Simulation summary

r2SCAN gives NiVO4 (C2/c) a calculated density of 4.35 g/cc, an E_hull (compound itself excluded from the hull) of 61 meV per atom and a cohesive energy per atom of 5.30 eV per atom.